Calculated properties

r2SCAN+rVV10//rev-vdW-DF2 run on reaction MoO(OH)Cl2* + H* → MoOCl2* + H2O* on the Mo(110) surface (remark: the same calculation in rev-vdW-DF2 missed its lab check; the saddle is only one stage's, and another may be higher; DFT didn't follow the whole path; further bonds break past the saddle) finished: reaction barrier referenced to the separately adsorbed reactants = 1.61 eV
rev-vdW-DF2 run on reaction Rh(EtCp)(cod)* + O* → Rh(cyclo[CH2CH2CHCHCH2CHCHCH])(EtCp)* + OH* on Rh(111), cod: 1,5-cyclooctadiene (remark: this method missed its lab check) finished: reaction barrier referenced to the separately adsorbed reactants = 1.32 eV
RPBE//rev-vdW-DF2 run on Al(C2H5)3I* + ScI2* → Al(C2H5)2I* + Sc(C2H5)I2* on Al3Sc(111) (Al/Sc termination) (remark: the saddle is only one stage's, and another may be higher; DFT didn't follow the whole path) finished: reaction barrier referenced to the separately adsorbed reactants = 0.43 eV
rev-vdW-DF2 run on elementary step Si2H6(ads) + Cl(ads) → SiH3SiH2(ads) + HCl(ads) on the Si-terminated (110) surface of Mo3Si (remark: this method missed its lab check; an adsorbate has partly split) finished: reaction barrier referenced to the separately adsorbed reactants = 0.47 eV
rev-vdW-DF2 run on reaction Ru(C2H5)Cp(CO)2* + O* → Ru(C2H5)Cp(CO)* + CO2* on Ru(0001) precovered with 7.5 O per nm², surface cell area 1.59 nm² (remark: this method missed its lab check on clean surfaces' barriers; an adsorbed state may be short-lived; the barrier may be too low, as DFT didn't follow the whole path) finished: reaction barrier referenced to the separately adsorbed reactants = 1.61 eV
RPBE//rev-vdW-DF2 run on elementary step Ir(acac)2* + O* → Ir(CH3C(O)CC(CH3)O)(acac)* + OH* over Ir(211), acac: acetylacetonate (remark: the barrier may be too low, as DFT didn't follow the whole path; the barrier may be far too high, as the path may not begin at the reactant's lowest pose) finished: reaction barrier referenced to the separately adsorbed reactants = 2.13 eV
RPBE//rev-vdW-DF2 run on reaction H2* + Cl* → HCl* + H* on Al-terminated θ-CuAl2(001) precovered with 9.6 Cl per nm², surface cell area 1.46 nm² (remark: the surface itself rearranges; an adsorbed state may be short-lived; the layer has a lower arrangement that the search missed; the barrier may be too high, as the path starts above the reactants' lowest state; may include a further rebuilding of the surface) finished: reaction barrier referenced to the separately adsorbed reactants = 1.74 eV
rev-vdW-DF2 run on MoF6* + SiCl3* -> MoF5* + SiCl3F* on Si-terminated tetragonal MoSi2 (112) (remark: this method missed its lab check; the path may rise further; only an estimate, as no saddle converged; further bonds break past the saddle) finished: reaction barrier referenced to the separately adsorbed reactants = 0.53 eV
optB88-vdW//rev-vdW-DF2 run on reaction WF2* + H* → WF* + HF* on the W(110) surface (remark: the same calculation in rev-vdW-DF2 missed its lab check; only an estimate, as no saddle converged) finished: reaction barrier referenced to the separately adsorbed reactants = 1.98 eV
rev-vdW-DF2 run on RuH* + H* → Ru* + H2* step on the Al-terminated (100) facet of RuAl (remark: this method missed its lab check; the saddle is only one stage's, and another may be higher; DFT didn't follow the whole path; the top lies below the separated reactants or products) finished: reaction barrier referenced to the separately adsorbed reactants = 0.03 eV
r2SCAN+rVV10//rev-vdW-DF2 run on Ta(CH3)3Cl2* + Si* -> Ta(CH3)3Cl* + SiCl* step on the Si-terminated TaSi2(10-12) slab (remark: the same calculation in rev-vdW-DF2 missed its lab check; a lower path, on which other bonds change too, may exist) finished: reaction barrier referenced to the separately adsorbed reactants = 1.57 eV
rev-vdW-DF2 run on NH3* + O* -> NH2* + OH* on Al/Ni-terminated NiAl (110) (remark: this method missed its lab check) finished: reaction barrier referenced to the separately adsorbed reactants = 0.83 eV